A Ga atom (with a share of the trapped electrons; neighbours O at 1.84, 1.92 and 1.98 Å; nearest metal Ga at 2.40 Å; 1.66 Å from the defect) at an O vacancy holding one H (charge -1; as H on metal; the missing O was bonded to 3 Ga; nearest metals Ga at 1.6 Å, Ga at 1.7 Å, Ga at 2.1 Å, Ga at 3.2 Å and Ga at 3.6 Å) in amorphous Ga-Zn oxide (Ga:Zn = 5:1) was studied in HSE06 ΔSCF on r2SCAN geometries (remark: not checked against measurements; a learned potential made the glass; metals trap two of the electrons; without the cell's charged background, about 0.2 eV higher per unit of positive charge), where its Ga 2p XPS binding energy shift vs. the mean over Ga atoms in the defect-free film equals -0.26 eV.
A Ga atom (bonded to 2 N at 1.89 to 1.95 Å and 2 O at 1.98 to 2.00 Å; bonded to the added O; 0.8 Å into the GaN from the interface at the Ga face (0001) of GaN) at an N vacancy with added O (charge +1; 1.3 Å into the GaN from the interface at the Ga face (0001) of GaN) in a stack of SiO2 on the polar faces of GaN was studied in r2SCAN ΔSCF on HSE06 geometries (remark: atoms' shifts narrowly missed their lab check; one small model of the interface), where its Ga 2p core-level shift (CLS) referenced to the same atom in the defect-free cell equals 0.92 eV.
A Ga atom (with a share of the trapped electrons; neighbours O at 1.89, 1.93 and 1.94 Å; nearest metal Zn at 2.47 Å; 1.49 Å from the defect) at an O vacancy (charge 0; the missing O was bonded to 1 Ga and 2 Zn; nearest metals Ga at 1.5 Å, Zn at 1.5 Å, Zn at 2.1 Å, Ga at 3.2 Å and Zn at 3.4 Å) in a-Ga-Zn-O (cation ratio Ga:Zn = 1:2) was studied in LAK ΔSCF on r2SCAN geometries (remark: not checked against measurements; a learned potential made the glass), where its Ga 2p XPS binding energy shift vs. the mean over Ga atoms in the defect-free film equals -0.06 eV.
A Ga atom (neighbours O at 1.86, 1.97, 2.04 and 2.09 Å; H at 1.60 Å; nearest metal Zn at 2.91 Å; 1.6 Å from the defect) at an O vacancy holding two H (charge 0; as two H on metals; the missing O was bonded to 2 Ga and 2 Zn; nearest metals Zn at 1.7 Å, Ga at 2.0 Å, Ga at 2.2 Å, Zn at 2.4 Å and Zn at 3.5 Å) in a-Ga-Zn-O (cation ratio Ga:Zn = 2:1) was studied in LAK ΔSCF on r2SCAN geometries (remark: not checked against measurements; a learned potential made the glass), where its Ga 2p XPS binding energy shift vs. the mean over Ga atoms in the defect-free film equals -0.06 eV.
Within HSE06 ΔSCF, a Ga atom (bonded to 4 O at 1.82 to 1.87 Å; 1.8 Å from the defect's centre; 2.5 Å into the amorphous InGaZnO4 from the interface) at an O vacancy (charge +2; 3.9 Å into the amorphous InGaZnO4 from the interface) in a stack of amorphous Al2O3 on amorphous InGaZnO4 (remark: atoms' shifts narrowly missed their lab check; one small model of the interface; includes a wider rearrangement of the stack; an unsure alignment) is found to have a Ga 2p binding energy shift relative to the average inside the defect-free amorphous InGaZnO4 of -0.09 eV.
A Ga atom (bonded to 3 O at 1.82 to 1.89 Å and 1 N at 1.91 Å; bonded to the added N; 4.1 Å into the amorphous InGaZnO4 from the interface) at an O vacancy with added N (charge -1; 2.2 Å into the amorphous InGaZnO4 from the interface) in a stack of amorphous SiO2 on amorphous InGaZnO4 (model 2) was studied in r2SCAN ΔSCF on HSE06 geometries (remark: atoms' shifts narrowly missed their lab check; one small model of the interface; includes a wider rearrangement of the stack), where its Ga 2p binding energy shift relative to the average inside the defect-free amorphous InGaZnO4 equals -0.52 eV.
A Ga atom (bonded to 1 H at 1.92 Å and 4 N at 1.96 to 2.02 Å; bonded to the added H; 5.8 Å into the Al0.25Ga0.75N from the interface at the metal face (0001) of Al0.25Ga0.75N) at interstitial H (charge -1; 5.1 Å into the Al0.25Ga0.75N from the interface at the metal face (0001) of Al0.25Ga0.75N) in a stack of Al0.25Ga0.75N capped with Si3N4 on its polar surfaces was studied in PBEsol ΔSCF on HSE06 geometries (remark: atoms' shifts narrowly missed their lab check; one small model of the interface), where its Ga 2p core-level shift (CLS) referenced to the same atom in the defect-free cell equals -0.63 eV, its initial-state Ga 2p binding energy shift relative to the same atom in the defect-free structure equals -0.63 eV and its final-state term of ΔE_B(Ga 2p) relative to the same atom in the defect-free model equals 0.00 eV.
Within LAK ΔSCF on r2SCAN geometries, a Ga atom (with a share of the trapped electrons; neighbours O at 1.89, 1.95 and 2.01 Å; nearest metal In at 2.78 Å; 1.53 Å from the defect) at an O vacancy (charge 0; the missing O was bonded to 3 Ga; nearest metals Ga at 1.5 Å, In at 2.2 Å, Ga at 2.8 Å, Ga at 2.9 Å and Ga at 3.4 Å) in amorphous In-Ga oxide (In:Ga = 1:2) (remark: not checked against measurements; a learned potential made the glass) is found to have a Ga 2p XPS binding energy shift vs. the mean over Ga atoms in the defect-free film of -0.69 eV.
Within r2SCAN ΔSCF on HSE06 geometries, a Ga atom (bonded to 1 H at 1.75 Å and 3 O at 1.79 to 1.83 Å; bonded to the added H; 0.5 Å into the β-Ga2O3 from the interface) at an O vacancy with added 2 H (charge +2; 2.4 Å into the β-Ga2O3 from the interface) in a stack of amorphous Al2O3 on β-Ga2O3(-201) (remark: atoms' shifts narrowly missed their lab check; one small model of the interface; the glass has partly ordered) is found to have a Ga 2p core-level shift (CLS) referenced to the same atom in the defect-free cell of 0.97 eV.
Within r2SCAN ΔSCF, Mo_i in wurtzite gallium mononitride [#186] (charge +4, atom: Ga with 4 N at 1.84 to 2.13 Å, 1 Mo at 2.44 Å and 3 Ga at 2.59 to 2.69 Å, 2.4 Å from the defect) (remark: such values missed their lab check, which had only other elements) is found to have a Ga 2p XPS chemical shift relative to the defect-free host of 2.07 eV, a Ga 2p BE shift due to initial-state effects, relative to the perfect lattice of 2.35 eV and a core-hole screening component of the gallium 2p XPS chemical shift vs. the defect-free crystal of -0.28 eV.
Within PBEsol ΔSCF on r2SCAN geometries, N on P's site next to a vacancy of P in zinc-blende GaP [F-43m] (charge -1, atom: Ga with 1 N at 2.08 Å, 2 P at 2.44 to 2.60 Å and 1 Ga at 2.84 Å, 2.1 Å from the defect) (remark: such values missed their lab check, which had only other elements; one k-point can split like atoms by about 0.3 eV) is found to have a Ga 2p XPS chemical shift relative to the defect-free host of -0.45 eV.
Within LAK ΔSCF on r2SCAN geometries, the nearest metal to an H on metal at interstitial H (charge -1) in amorphous Ga2O3 (remark: not checked against measurements; a learned potential made the glass; without the cell's charged background, about 0.2 eV higher per unit of positive charge; some sites aren't minima in HSE06; some sites include a lasting rearrangement of the glass; most sites probably have a lower form) is found to have a mean shift in Ga 2p core-electron binding energy (ΔCEBE) across 33 sites where the atom is gallium, measured from that element's average in the defect-free film of -0.39 eV, a Ga 2p CLS (min. of 33 Ga sites, site BE minus average Ga BE in the defect-free film) of -0.86 eV, a ΔBE(Ga 2p) relative to the Ga mean in the defect-free film (max of 33 Ga sites) of 0.11 eV, a Ga 2p XPS binding energy shift from the gallium average of the defect-free film, mean of the 18 sites coordinated to 3 O and 1 H of -0.32 eV, a Ga 2p XPS binding energy shift from the gallium average of the defect-free film, mean of the 12 sites coordinated to 4 O and 1 H of -0.47 eV and a Ga 2p XPS binding energy shift from the gallium average of the defect-free film, mean of the 3 sites coordinated to 5 O and 1 H of -0.49 eV.
A Ga atom (bonded to 3 N at 1.95 to 2.00 Å; 1.9 Å from the defect's centre; 0.9 Å into the GaN from the interface at the Ga face (0001) of GaN) at an N vacancy (charge 0; spin moment 1 μB; 1.6 Å into the GaN from the interface at the Ga face (0001) of GaN) in a stack of pseudomorphic Al0.25Ga0.75N on GaN(0001) was studied in PBEsol ΔSCF on HSE06 geometries (remark: atoms' shifts narrowly missed their lab check; one small model of the interface; the alloy is an ordered stand-in; the mean of any spin-split line), where its Ga 2p core-level shift (CLS) referenced to the same atom in the defect-free cell equals -0.22 eV.
Within HSE06 ΔSCF on r2SCAN geometries, a Ga atom (with a share of the trapped electrons; neighbours O at 1.88, 1.90 and 1.91 Å; nearest metal Ga at 2.44 Å; 2.62 Å from the defect) at an O vacancy holding one H (charge -1; as H on metal; the missing O was bonded to 1 In, 2 Ga and 1 Zn; nearest metals Ga at 1.7 Å, Zn at 2.1 Å, In at 2.3 Å, Ga at 2.6 Å and Ga at 3.4 Å) in amorphous In-Ga-Zn-O (In:Ga:Zn = 1:4:1) (remark: not checked against measurements; a learned potential made the glass; metals trap two of the electrons, and in HSE06 such forms are almost never as stable as charge +1; includes a lasting rearrangement of the glass; without the cell's charged background, about 0.2 eV higher per unit of positive charge) is found to have a Ga 2p XPS binding energy shift vs. the mean over Ga atoms in the defect-free film of -0.35 eV.
A Ga atom (neighbours O at 1.77, 1.83, 1.86 and 1.88 Å; nearest metal Ga at 3.03 Å; 2.3 Å from the defect) at interstitial H (charge +1; as a hydroxyl; nearest metals Ga at 2.3 Å, Zn at 2.5 Å, In at 2.6 Å, Ga at 3.0 Å and In at 3.2 Å) in amorphous In-Ga-Zn-O (In:Ga:Zn = 2:3:1) was studied in r2SCAN ΔSCF (remark: not checked against measurements; a learned potential made the glass; without the cell's charged background, about 0.2 eV higher per unit of positive charge), where its Ga 2p XPS binding energy shift vs. the mean over Ga atoms in the defect-free film equals 0.09 eV.
Within PBEsol ΔSCF on r2SCAN geometries, Ga on Zr's site next to Ge on Zr's site in monoclinic ZrO2 [P21/c] (charge -1, atom: Ga with 5 O at 1.92 to 2.07 Å, part of the defect) (remark: such values missed their lab check, which had only other elements) is found to have a Ga 2p core-level shift with respect to Ga_Zr in the -1 charge state of 0.03 eV.
Within r2SCAN ΔSCF on HSE06 geometries, a Ga atom (bonded to 4 O at 1.81 to 1.87 Å; 3.4 Å from the defect's centre; 0.2 Å into the amorphous In3GaZn2O8 from the interface) at an O vacancy with added NH (charge +3; spin moment 1 μB; 1.0 Å into the amorphous In3GaZn2O8 from the interface) in a stack of amorphous In3GaZn2O8 with an amorphous Al2O3 overlayer (remark: atoms' shifts narrowly missed their lab check; one small model of the interface; the mean of any spin-split line; includes a wider rearrangement of the stack; atoms move off their sites) is found to have a Ga 2p binding energy shift relative to the average inside the defect-free amorphous In3GaZn2O8 of 0.60 eV.
Within r2SCAN ΔSCF, a Ga atom (with a share of the trapped electrons; neighbours O at 1.84, 1.96 and 2.04 Å; nearest metal In at 2.66 Å; 1.62 Å from the defect) at an O vacancy with one H 3.4 Å away (charge -1; as H on metal; the missing O was bonded to 3 In and 1 Zn; the metals nearest to the vacant site are Ga at 1.6 Å, In at 1.7 Å, In at 2.4 Å, Zn at 3.0 Å and In at 3.6 Å) in amorphous In-Ga-Zn oxide (In:Ga:Zn = 2:1:1) (remark: not checked against measurements; a learned potential made the glass; metals trap two of the electrons, and in HSE06 such forms are almost never as stable as charge +1; without the cell's charged background, about 0.2 eV higher per unit of positive charge) is found to have a Ga 2p XPS binding energy shift vs. the mean over Ga atoms in the defect-free film of -0.31 eV.
Within r2SCAN ΔSCF, a Ga atom (neighbours O at 1.93, 1.94, 1.95 and 2.14 Å; H at 1.59 Å; nearest metal Zn at 2.88 Å; 1.59 Å from the defect) at an O vacancy holding one H (charge -1; as H on metal; the missing O was bonded to 1 In, 1 Ga and 1 Zn; nearest metals In at 1.6 Å, Zn at 1.9 Å, Ga at 2.1 Å, Ga at 3.1 Å and Ga at 3.3 Å) in amorphous In-Ga-Zn oxide (In:Ga:Zn = 1:2:1) (remark: not checked against measurements; a learned potential made the glass; it may ionize in a larger cell; metals trap two of the electrons, and in HSE06 such forms are almost never as stable as charge +1; includes a lasting rearrangement of the glass; without the cell's charged background, about 0.2 eV higher per unit of positive charge) is found to have a Ga 2p XPS binding energy shift vs. the mean over Ga atoms in the defect-free film of 0.05 eV.
Within LAK ΔSCF on r2SCAN geometries, a Ga atom (with a share of the trapped electrons; neighbours O at 1.89, 1.94 and 1.95 Å; nearest metal In at 2.62 Å; 2.57 Å from the defect) at interstitial H (charge -1; as a hydroxyl; nearest metals In at 2.5 Å, Ga at 2.6 Å, Ga at 2.6 Å, In at 3.0 Å and Ga at 3.2 Å) in a-In-Ga-O (cation ratio In:Ga = 1:5) (remark: not checked against measurements; a learned potential made the glass; metals trap two of the electrons, and in HSE06 such forms are almost never as stable as charge +1; without the cell's charged background, about 0.2 eV higher per unit of positive charge) is found to have a Ga 2p XPS binding energy shift vs. the mean over Ga atoms in the defect-free film of -0.43 eV.
A Ga atom (with a share of the trapped electrons; neighbours O at 1.85, 1.85 and 1.94 Å; nearest metal Ga at 2.46 Å; 1.43 Å from the defect) at an O vacancy with one H 2.2 Å away (charge -1; as H on metal; the missing O was bonded to 2 Ga and 2 Zn; the metals nearest to the vacant site are Ga at 1.4 Å, Ga at 1.6 Å, Zn at 2.1 Å, Zn at 2.6 Å and Zn at 2.7 Å) in a-Ga-Zn-O (cation ratio Ga:Zn = 1:1) was studied in HSE06 ΔSCF on r2SCAN geometries (remark: not checked against measurements; a learned potential made the glass; metals trap two of the electrons; without the cell's charged background, about 0.2 eV higher per unit of positive charge), where its Ga 2p XPS binding energy shift vs. the mean over Ga atoms in the defect-free film equals -0.49 eV.
Within LAK ΔSCF on r2SCAN geometries, a Ga atom (with a share of the trapped electrons; neighbours O at 1.87, 1.88 and 1.93 Å; nearest metal Zn at 2.46 Å; 1.42 Å from the defect) at an O vacancy (charge 0; the missing O was bonded to 1 In, 1 Ga and 1 Zn; nearest metals Ga at 1.4 Å, Zn at 1.6 Å, In at 2.1 Å, Zn at 3.3 Å and Zn at 3.4 Å) in amorphous In-Ga-Zn-O (In:Ga:Zn = 5:1:3) (remark: not checked against measurements; a learned potential made the glass) is found to have a Ga 2p XPS binding energy shift vs. the mean over Ga atoms in the defect-free film of -0.63 eV.
Within LAK ΔSCF on r2SCAN geometries, a Ga atom (neighbours O at 1.83, 1.84, 1.84 and 1.87 Å; nearest metal Zn at 3.07 Å) in amorphous In-Ga-Zn-O (In:Ga:Zn = 1:1:4) (sample 5, generated by quenching, no defect introduced) (remark: not checked against measurements; a learned potential made the glass) is found to have a Ga 2p XPS binding energy shift vs. the mean over Ga atoms in the defect-free film of 0.18 eV.
Within HSE06 ΔSCF on r2SCAN geometries, a Ga atom (with a share of the trapped electrons; neighbours O at 1.85, 1.90 and 1.94 Å; nearest metal Ga at 2.67 Å; 1.68 Å from the defect) at an O vacancy (charge 0; the missing O was bonded to 2 Ga and 1 Zn; nearest metals Ga at 1.5 Å, Ga at 1.7 Å, Zn at 2.1 Å, Ga at 3.2 Å and In at 3.5 Å) in amorphous In-Ga-Zn oxide (In:Ga:Zn = 10:1:1) (remark: not checked against measurements; a learned potential made the glass; it may ionize in a larger cell) is found to have a Ga 2p XPS binding energy shift vs. the mean over Ga atoms in the defect-free film of -0.81 eV.